DFT results

Within WC, AlBP2 (P-4m2) (remark: doubtful: it includes the strain energy of another functional's geometry) is found to have a mixing enthalpy with respect to F-43m BP and F-43m AlP of 260.4 meV atom⁻¹.
AlB3P4 (P-43m, #215) was studied in PBE (remark: doubtful: it includes the strain energy of another functional's geometry), where its mixing enthalpy with respect to F-43m BP and F-43m AlP equals 257.1 meV atom⁻¹.